DFT results

- AlClI3 adsorbed on Al-terminated Al3Ta(110): rev-vdW-DF2 (remark: a bond is so stretched that an adsorbate may be little more than its pieces) shortest bond from adsorbate Al to surface Ta 2.72 Å, shortest bond from adsorbate Al to surface Al 2.99 Å, shortest bond from adsorbate I to surface Al 2.85 Å, Al-Cl bond length within the adsorbate 2.18 Å, Al-I bond length within the adsorbate 2.63 Å
- AlCl3 on the clean Ta-terminated (0001) surface of θ-TaN, 1.12 intact molecules per nm²: vdW-DF2 (remark: the surface is metastable, as it has a lower form; at best metastable, as a reacted form is lower in r2SCAN+rVV10) shortest bond from adsorbate Al to surface Ta 2.86 Å